First-principles data

low-density amorphous InGaZnO4 (4.75 g/cm³), O atom (bonded to 2 In and 1 Ga; 2.94 Å from the defect) at an O vacancy (charge 0; the missing O was bonded to 2 Ga and 1 Zn; nearest metals Zn at 1.3 Å, Ga at 1.6 Å, Ga at 1.7 Å, Ga at 3.5 Å and In at 3.8 Å)
functional: HSE06 on r2SCAN geometries
remark: such values missed their lab check; a learned potential made the glass
¹⁷O QCC (C_Q): 5.03 MHz